Computed values

Crystal, Space group, Case, Functional, Remark, Result
Zn4SeS3, P-43m, "interstitial Pd, an ordered alloy, with the pure elements as reservoirs", rev-vdW-DF2 with HSE06 band edges, a lower state may be missing; not checked against measurements, formation energy with Fermi level in mid gap 1.79 eV; most stable charge with Fermi level in mid gap 0.00 e
a shorted capacitor of wurtzite Al0.67Sc0.33N (0001) between Ti-ended TiN(111) electrodes, -, "8 cation planes thick, ordered alloy with zigzag chains of the rarer cation, rock-salt TiN strained to fit the film, single domain, with Si in place of all the outermost cations at its top interface, polarized away from the top interface", r²SCAN+rVV10, not checked against measurements; the electrode is strained by up to 5.6%; an interface reacted, out-of-plane strain in the film's middle (relative to the bulk at the same in-plane lattice) 1.2 %
"Si(100)(2×1) with 0.5 ML OH and 0.5 ML H paired on each dimer, with OH confined to one side of the row", -, "Ge atom (in Cl3Ge; bonded to 3 Cl, and to Si of the surface) of reacted GeCl4 (split into Cl3Ge (on Si) and Cl (on Si)), areal coverage of 0.85 per square nanometer", r²SCAN ΔSCF on r²SCAN+rVV10 geometries, "its lab check passed, but had no case like this; the surface is metastable, as it has a lower form; includes a rearrangement of the slab; a 3p hole stands in for the 3d one; other products may be lower", "core-level Ge 3d5/2 binding energy (from the vacuum level of the adsorbate-free surface, calibrated to one measured line) 36.01 eV"
(001)Ge/GeO₂ structure, -, O atom (bonded to 2 Ge at 1.74 to 1.78 Å with an angle of 140°; 3.7 Å from the defect's centre; 1.8 Å into the amorphous GeO2 from the interface) at a Ge dangling bond (backed by three Ge) (charge 0; spin moment 1 μB; 0.8 Å into the Ge from the interface) in a stack, HSE06, one small model of the interface, intrinsic-atomic-orbital (IAO) charge of O (ground state) -0.81 e
amorphous oxide with a metal composition of In:Ga:Zn = 2:1:2, -, "In atom (bonded to 6 O; to 5 O without the defect; 3.65 Å from the defect) at an O vacancy (charge +2; the missing O was bonded to 1 In and 3 Zn; nearest metals Zn at 1.9 Å, Zn at 2.4 Å, Zn at 2.4 Å, In at 2.6 Å and Zn at 3.1 Å)", HSE06 on r²SCAN geometries, "such values missed their lab check, which had only other elements; a learned potential made the glass", quadrupole coupling C_Q of ¹¹⁵In -352 MHz
bare W(110) plus 7.1 Cl/nm², -, "one impact of a neutral 25 eV Ar atom, incident along the normal, aimed at a point 0.1 Å from the highest atom, which is Cl, on a line that passes 0.08 Å from Cl 1.9 Å above the top and 1.30 Å from W 0.1 Å below the top, slab at 0 K, depths below the host's highest atom, negative above it", r²SCAN molecular dynamics, "one trajectory, not a mean", kinetic energy of the slab (at 1.2 fs) 0.00 eV; kinetic energy of the slab (at 7.1 fs) 0.00 eV; kinetic energy of the slab (at 13.1 fs) 0.02 eV; kinetic energy of the slab (at 19.4 fs) 0.81 eV; kinetic energy of the slab (at 24.2 fs) 5.10 eV; kinetic energy of the slab (at 36 fs) 10.92 eV
gas-phase formation of WOFI₃ and HF from WOF₂I₂ and HI by protonolysis, -, -, transition-state theory with Eckart tunneling on ωB97M-V//ωB97X-D3(BJ), this method missed its lab check on rates, "log10 of the rate constant in cm³ molecule⁻¹ s⁻¹ (100 °C, high-pressure limit) -24.2; log10 of the rate constant in cm³ molecule⁻¹ s⁻¹ (200 °C, high-pressure limit) -22.0; log10 of the rate constant in cm³ molecule⁻¹ s⁻¹ (300 °C, high-pressure limit) -20.5; log10 of the rate constant in cm³ molecule⁻¹ s⁻¹ (400 °C, high-pressure limit) -19.4"
reaction Mo(CH2CHCH2)Cp(CO)2* + O* → MoCp(CO)2* + CH2CH(CH2)O* on Mo(111), -, -, harmonic transition-state theory on r²SCAN+rVV10//rev-vdW-DF2, "the same calculation in rev-vdW-DF2 missed its lab check on barriers; a lower path, on which other bonds change too, may exist; the barrier may be far too high, as the path may not begin at the reactant's lowest pose; only an estimate, as no saddle converged", "log10 of the forward rate constant in s⁻¹ (200 °C, per site at unit coverages) -2.8; log10 of the forward rate constant in s⁻¹ (300 °C, per site at unit coverages) 0.1; log10 of the forward rate constant in s⁻¹ (400 °C, per site at unit coverages) 2.2; log10 of the backward rate constant in s⁻¹ (300 °C, per site at unit coverages) 5.1"
clean Ge(001)-2×1, -, "reaction GeH3SiH3(g) → GeH2SiH3* + H* (dissociative adsorption) at the two atoms of one dimer (bare Ge and bare Ge), 2.56 nm² cell", HSE06-D3(BJ)//r²SCAN+rVV10, r2SCAN+rVV10 missed its lab check on barriers, activation barrier (from the adsorbed state) 0.65 eV; transition-state energy (relative to the separated reactants) -0.13 eV; reverse barrier 1.96 eV; overall barrier (largest rise from any state to a later one) 0.65 eV
bare CoSi₂(111) slab whose topmost trilayer is Si–Co–Si, -, "surface Si atom (bonded to 3 Co and 3 Si, and to O of the adsorbate; 0.1 Å below the adsorbate-free surface's top heavy atom) beside intact adsorbed Co2(CO)8, areal coverage of 0.91 per square nanometer", RPBE ΔSCF on r²SCAN+rVV10 geometries, "its lab check passed, but had no case like this; at best metastable, as a reacted form is lower", "core-level Si 2p3/2 binding energy (from the Fermi level, calibrated to one measured line) 99.78 eV; core-level Si 2p3/2 binding-energy shift (relative to the substrate's own line) 0.29 eV"
a shorted capacitor of polar (Pca21) Hf0.5Zr0.5O2 (001) between Zr-ended ZrB2(0001) electrodes, -, "8 cation planes thick, ordered alloy, AlB2-type ZrB2 strained to fit the film, abrupt single-domain model, polarization counted from cubic fluorite, polarized from bottom to top, with one O moved from the film's outermost layer into the electrode at the bottom interface, one per 79 Å², neutral cell, planes counted from the interface that the polarization points away from", r²SCAN+rVV10, not checked against measurements; the film became distorted at an interface, defect-induced band shift relative to the Fermi level in cation plane 1 0.16 eV; defect-induced band shift relative to the Fermi level in cation plane 2 0.06 eV; defect-induced band shift relative to the Fermi level in cation plane 3 0.04 eV; defect-induced band shift relative to the Fermi level in cation plane 4 0.03 eV; defect-induced band shift relative to the Fermi level in cation plane 5 0.01 eV; defect-induced band shift relative to the Fermi level in cation plane 6 0.00 eV
a bilayer of WSSe (S-W-Se from the bottom) on WSSe (Se-W-S from the bottom) sliding from AbA BcB to AbA CaC stacking, -, "at +4% biaxial strain, sites lettered from the bottom, anions in capitals", rev-vdW-DF2, not checked against measurements; sensitive to the choice of valence shells, energy of a shear domain wall (Frenkel-Kontorova model) 0.912 eV/nm; energy of a tensile domain wall (Frenkel-Kontorova model) 1.443 eV/nm; width of a tensile domain wall (Frenkel-Kontorova model) 5.55 nm
V_O with 2 added H near the a-La₂O₃/a-SiO₂ interface, -, 0.5 Å from interface 1 on the amorphous La₂O₃ side, TASK, one site in one model; a metastable level in HSE06; its depth differs with its charge; the same calculation in HSE06 missed its lab check, transition level above valence band of amorphous La2O3 (+1/0) 1.32 eV
bare AlN(101̄0) surface with no adsorbates, -, "band of the C-H stretch of CH3 bonded to N (the 6th highest in wavenumber of 6 such; one mode per cell) at the reacting site after the step Hf(NMe2)4 → Hf(NMe2)3* + NMe2*, A_cell = 0.9 nm²", PBEsol, the product may have lower forms, harmonic wavenumber 2457 cm-1
"TiN(100) with O on N sites, 5.6 per nm², starting from the bare surface", -, "recoil ejection of Ti from the surface, single MD trajectory, 7.839 eV outward normal recoil of Ti (3 Ti-N, 2 Ti-O surface bonds, depth 0.27 Å below the top atom), cell area 0.71 nm², 0 K", r²SCAN molecular dynamics, -, greatest force pulling the Ti back 3.39 eV/Å; rise of the Ti at the greatest force 1.41 Å; angle of its flight from the normal (as the Ti comes clear) 30 degrees; kinetic energy of its lateral motion (as the Ti comes clear) 0.16 eV; kinetic energy of the slab (as the Ti comes clear) 0.59 eV; largest displacement in the slab (as the Ti comes clear) 0.21 Å
a Ga dangling bond (backed by three N) with added Cl near the interface of Si3N4 on the polar faces of Al0.25Ga0.75N, -, "0.6 Å into the Al0.25Ga0.75N from interface 1, the metal face, (0001), of Al0.25Ga0.75N against Si3N4", HSE06, "one site in one model; the site was built around H, so may be tight; a lower structure may be missing; the passivant also bonds to other atoms; not checked against measurements", "passivation reaction energy (negative if exothermic) exchanging atoms with Cl2 molecules (Fermi level at mid-gap of Al0.25Ga0.75N) -1.13 eV; passivation reaction energy (negative if exothermic) from HCl, releasing 1/2 H2 (Fermi level at mid-gap of Al0.25Ga0.75N) -0.15 eV"